Simulation summary

compound & case & method & remark & result \\
\hline
α-cristobalite SiO2(101) with 4.9 single silanols per nm² & etch step (*O)SiF3 + H2O(g) → *OH + SiF3(OH)(g) (H2O breaking the last Si-O back bond; once the site has reacted with 2 HF), 1.63 nm² cell & rev-vdW-DF2//r2SCAN+rVV10 & r2SCAN+rVV10 missed its lab check on barriers & energy barrier from the adsorbed state 1.32 eV; transition-state energy relative to the separated reactants 0.68 eV; energy barrier of the back reaction from the adsorbed products 0.99 eV \\
dissociation of adsorbed CF2O into adsorbed CF2 and O on Ir(111) & - & harmonic transition-state theory on r2SCAN+rVV10//rev-vdW-DF2 & the same calculation in rev-vdW-DF2 missed its lab check on barriers & log10 of the rate constant of the forward reaction in s⁻¹ at 200 °C 4.3; log10 of the rate constant of the forward reaction in s⁻¹ at 300 °C 5.9; log10 of the rate constant of the forward reaction in s⁻¹ at 400 °C 7.0; log10 of the reverse reaction rate per site in s⁻¹ at unit coverages and 300 °C 5.7; log10 of the fraction of gas-phase collisions with the surface that lead to reaction at 300 °C -5.1 \\
InGaZnO4 in the amorphous phase & O atom (bonded to 2 In, 1 Ga and 1 Zn; 3.06 Å from the defect) at an O vacancy (charge 0; the missing O was bonded to 1 In, 1 Ga and 2 Zn; nearest metals Ga at 1.5 Å, Zn at 1.7 Å, In at 2.3 Å, Zn at 2.6 Å and Zn at 3.3 Å) & LAK on r2SCAN geometries & such values missed their lab check; a learned potential made the glass & ¹⁷O quadrupolar coupling constant C_Q 2.57 MHz \\
argon–rhenium neutral-atom pair in isolation & lowest electronic state found, classical scattering by the repulsive part of the potential, by centre-of-mass energy & scalar-relativistic Hartree-Fock & not checked against measurements & momentum-transfer cross section at 100 eV 4.41 Å²; momentum-transfer cross section at 300 eV 2.67 Å²; momentum-transfer cross section at 1000 eV 1.43 Å²; momentum-transfer cross section at 3000 eV 0.734 Å² \\